DFT results

[ωB97X-D3(BJ)] gas-phase ligand-exchange reaction Zr(C2H5)Cl3 + Zn(C2H5)2 → Zr(C2H5)2Cl2 + Zn(C2H5)Cl: Zr-C bond length in the first product (bond formed by the reaction) = 2.19 Å, Mayer bond order (MBO) of the newly formed Zr–C bond in the first product = 0.99, q_Zr (Hirshfeld, product 1) = 0.58 e, Zn-Cl bond length in the second product (bond formed by the reaction) = 2.11 Å, Mayer bond order of the new Zn-Cl bond in the second product = 1.02, Hirshfeld charge on Zn in the second product = 0.50 e